compound & space group & method & result \\
\hline
Co5Zn2GeB2 & P4/mbm & r2SCAN & germanium 4p occupation number per atom 3.1; barycentre of the filled part of the Ge 4p band referenced to the Fermi energy -4.82 eV; boron 2p occupation number per atom 2.8; barycentre of the filled part of the B 2p band referenced to the Fermi energy -4.85 eV \\
Y₅Pt₄ intermetallic & Pnma & r2SCAN & yttrium 4d occupation number per atom 2.0; barycentre of the filled part of the Y 4d band referenced to the Fermi energy -2.70 eV; platinum 5d occupation number per atom 9.0; barycentre of the filled part of the Pt 5d band referenced to the Fermi energy -3.63 eV \\
C10H7F3N2O2S & P-1 & r²SCAN+rVV10 & carbon 2p occupation number per atom 2.7; occupied C 2p band center relative to the valence band maximum -4.98 eV; hydrogen 1s occupation number per atom 0.7; occupied H 1s band center relative to the valence band maximum -5.78 eV; oxygen 2p occupation number per atom 4.8; occupied O 2p band center relative to the valence band maximum -3.26 eV \\
BaSrCaBr6 & P-31c & r²SCAN+rVV10 & barium 5p occupation number per atom 6.0; occupied Ba 5p band center relative to the valence band maximum -11.12 eV; bromine 4p occupation number per atom 5.8; occupied Br 4p band center relative to the valence band maximum -0.99 eV \\
BaMg9Ag3 & C2/m & r2SCAN & barium 5p occupation number per atom 6.0; barycentre of the filled part of the Ba 5p band referenced to the Fermi energy -13.61 eV; silver 4d occupation number per atom 9.9; barycentre of the filled part of the Ag 4d band referenced to the Fermi energy -5.12 eV \\
Nb₂MoCr intermetallic & P4/mmm & r2SCAN & niobium 4d occupation number per atom 4.2; barycentre of the filled part of the Nb 4d band referenced to the Fermi energy -2.12 eV; molybdenum 4d occupation number per atom 5.3; barycentre of the filled part of the Mo 4d band referenced to the Fermi energy -2.05 eV; chromium 3d occupation number per atom 5.1; barycentre of the filled part of the Cr 3d band referenced to the Fermi energy -1.61 eV \\
C₂₆H₂₈N₄O₁₀ & P1̄ & r²SCAN+rVV10 & carbon 2p occupation number per atom 2.6; occupied C 2p band center relative to the valence band maximum -4.97 eV; hydrogen 1s occupation number per atom 0.7; occupied H 1s band center relative to the valence band maximum -4.99 eV; oxygen 2p occupation number per atom 4.6; occupied O 2p band center relative to the valence band maximum -3.06 eV \\
lanthanum cobalt manganese oxide (La₂CoMnO₆) & C2/m & r²SCAN+U & manganese 3d occupation number per atom 4.8; occupied Mn 3d band center relative to the valence band maximum -4.37 eV; oxygen 2p occupation number per atom 4.9; occupied O 2p band center relative to the valence band maximum -3.10 eV \\
lanthanum cobalt rhodium germanide (LaCoRhGe₂) & I4̄m2 & r2SCAN & rhodium 4d occupation number per atom 8.4; barycentre of the filled part of the Rh 4d band referenced to the Fermi energy -2.86 eV; germanium 4s occupation number per atom 1.4; barycentre of the filled part of the Ge 4s band referenced to the Fermi energy -9.15 eV; germanium 4p occupation number per atom 2.9; barycentre of the filled part of the Ge 4p band referenced to the Fermi energy -3.28 eV \\
calcium iridium germanide (Ca₃Ir₄Ge₁₃) & Pm3̄n & r2SCAN & iridium 5d occupation number per atom 8.1; barycentre of the filled part of the Ir 5d band referenced to the Fermi energy -3.52 eV; germanium 4s occupation number per atom 1.5; barycentre of the filled part of the Ge 4s band referenced to the Fermi energy -8.61 eV; germanium 4p occupation number per atom 2.7; barycentre of the filled part of the Ge 4p band referenced to the Fermi energy -3.67 eV \\
Nb₂WMn intermetallic & P4/mmm & r2SCAN & niobium 4d occupation number per atom 4.3; barycentre of the filled part of the Nb 4d band referenced to the Fermi energy -2.41 eV; tungsten 5d occupation number per atom 5.0; barycentre of the filled part of the W 5d band referenced to the Fermi energy -2.34 eV; manganese 3d occupation number per atom 5.7; barycentre of the filled part of the Mn 3d band referenced to the Fermi energy -2.42 eV \\
AgTeO₄ & P2/m & r²SCAN+rVV10 & silver 4d occupation number per atom 9.3; occupied Ag 4d band center relative to the valence band maximum -2.99 eV; tellurium 5s occupation number per atom 0.8; occupied Te 5s band center relative to the valence band maximum -10.81 eV; tellurium 5p occupation number per atom 1.3; occupied Te 5p band center relative to the valence band maximum -6.46 eV \\